DFT results

| formula | space group | system | theory | remark | result | measured |
|---|---|---|---|---|---|---|
| trigonal LaAgCdSb₂ | P3m1 | shear strain of +3% between the [11-20] and [1-100] directions | HSE06 | - | softest optical mode frequency at q = 0 (negative if unstable) 45.05 cm⁻¹ | - |
| orthorhombic Al₅Bi₃Se₃ | Pmm2 | - | PET-MAD-S 1.6 (machine-learned potential) | - | G_VRH 18.96 GPa; Young's modulus (Voigt–Reuss–Hill average) 47.67 GPa; Poisson's ratio (Voigt–Reuss–Hill average) 0.257; polycrystalline longitudinal sound velocity 3.405 km/s; shear sound speed (polycrystalline) 1.948 km/s; elastic Debye temperature θD 207.0 K | - |
| ScNbO4 | I41/a | - | G0W0+BSE | - | lowest direct exciton binding energy 0.670 eV; energy of the lowest optically active exciton 4.721 eV; refractive index at 589 nm including excitonic effects 2.357 | - |
| cubic Pd₂AgSn | Fm-3m | - | SevenNet-0 (machine-learned potential) | - | softest optical mode frequency at q = 0 (negative if unstable) 78.31 cm⁻¹ | - |
| monoclinic ScBiSb₂Se₂Te₄ | Pm | +0.5% biaxial strain parallel to (010) | vdW-DF-C09 | - | E(ε) − E(0) 0.390 meV atom⁻¹; ⟨σ∥⟩ (tension positive) 0.363 GPa | - |
| trigonal Bi₄As₂Se₃ | P-3m1 | -2% [1-100] uniaxial strain | HSE06+D3 | doubtful: the k-points may have missed a band edge, or a crossing of bands | computed band gap Eg 0.81 eV | - |
| trigonal RaMgPH | P3m1 | -1% biaxial strain parallel to (0001) | PBEsol | without LO-TO splitting | highest Γ-point phonon frequency 961 cm⁻¹ | - |
| rhombohedral CoMoF₆ | R-3 | - | MVS | not the ground state | magnetic moment per atom 0.62 μB/atom | - |
| monoclinic PbGe₂Si₅ | Cm | same cell size and shape as Sn₂PbSi₅ | r2SCAN | - | softest optical mode frequency at q = 0 (negative if unstable) 59.52 cm⁻¹ | - |
| orthorhombic Ca₄SbCl₅ | Immm | - | rMS-RPBEl | doubtful | hole conductivity effective mass (directional harmonic mean) 0.622 m_e | - |
| quaternary Heusler MnCoNiSn | - | -1% biaxial strain parallel to (001) | r2SCAN | - | crystal density 8.864 g/cm^3; mean NN distance 2.607 Å; shortest Mn nearest-neighbour distance 2.607 Å; maximum first-shell Mn–neighbour separation r_max 2.607 Å; relative change in the (001) interplanar spacing 1.201 % | - |
| zinc blende GaSb | - | - | mBJ | - | computed band gap Eg 0.82 eV | band gap 0.72 eV (sphalerite, at Γ) |
| tetragonal Na₂AlGaTe₄ | I-42m | - | r2SCAN | - | average electron effective mass 0.28 m_e | - |
| orthorhombic Ba₂Ca₂ZnCdS₆ | Amm2 | - | PET-OMat-S (machine-learned potential) | - | highest Γ-point phonon frequency of the simulation cell 302.5 cm⁻¹ | - |
| NaAlSe2 | C2/c | +0.8% biaxial strain in the (001) plane | HSE06 | - | computed band gap Eg 3.59 eV | - |
| trigonal HfZrVN₃ | P3m1 | - | LDA | not the ground state; doubtful: it includes the strain energy of another functional's geometry | ΔHf -1.86 eV per atom | - |
| orthorhombic Ge₂N₂O | Cmc2₁ | +0.8% biaxial strain parallel to (001) | HSE06 | - | computed band gap Eg 4.40 eV | - |
| monoclinic Pt₈NiAg | P2/m | - | PBEsol | - | crystal density 19.43 g/cm^3; mean NN distance 2.705 Å; a 4.754 Å; cell parameter along the b axis 2.739 Å; c 11.44 Å; angle between the a and c axes of the conventional cell 97.47 deg | - |
| rhombohedral PdPtH₆ | R-3 | - | r2SCAN | - | volume 8.5 Å³ per atom | - |
| Sn4PbSeTe4 | Cm | - | optB88-vdW | doubtful: it includes the strain energy of another functional's geometry | mixing energy relative to Pb₅SeTe₄ and Sn₅SeTe₄ in the C2/m structure 2.230 meV atom⁻¹ | - |
| α-Ge₃N₄ | - | +1.2% [11-20] uniaxial strain | PBEsol0 | - | computed lowest direct bandgap 4.467 eV | - |
| monoclinic Ag₂Ga₂SSe₃ | C2 | - | r2SCAN | - | highest Γ-point phonon frequency of the simulation cell 338.1 cm⁻¹ | - |
| HfNi2Si2 | I4/mmm | - | r2SCAN | - | mean density of states in a window of roughly ±0.2 eV centred on EF 0.494 states/eV per atom | - |
| rhombohedral NaAg₂AlCl₆ | R3 | - | HSE06 | - | volume 23.0 Å³ per atom | - |
| rhombohedral Au₃VSSe₃ | R3m | - | r2SCAN | - | softest optical mode frequency at q = 0 (negative if unstable) 24.83 cm⁻¹ | - |
| rhombohedral Sc₂SnSe | R-3m | - | PBEsol | - | ΔHf -1.15 eV per atom | - |
| tetragonal TaV₃P₂ | I4mm | - | RPA@r²SCAN | - | ΔHf -0.76 eV per atom | - |
| Zn3Se2Te | C222 | - | PBEsol | - | hole conductivity effective mass (directional harmonic mean) 0.205 m_e; G_VRH 26.88 GPa; Young's modulus (Voigt–Reuss–Hill average) 70.06 GPa; Poisson's ratio (Voigt–Reuss–Hill average) 0.303; polycrystalline longitudinal sound velocity 4.149 km/s | - |
| monoclinic Mg₂Nb₂Se₇ | C2/m | - | HISS+SOC | - | volume 28.4 Å³ per atom | - |
| cubic VPd₃ | Pm-3m | +2.25% axial strain along [111] at fixed cross-section | HSE06 | not the ground state | magnetic moment per atom 0.56 μB/atom | - |
| rhombohedral RbFeF₆ | R-3m | - | vdW-DF2 | - | largest local magnetic moment (spin contribution) 2.406 μB | - |
| Nb4S3Se5 | P3m1 | -2.4% uniaxial strain along [1-100] | rVV10 | without LO-TO splitting | highest Γ-point phonon frequency 354 cm⁻¹ | - |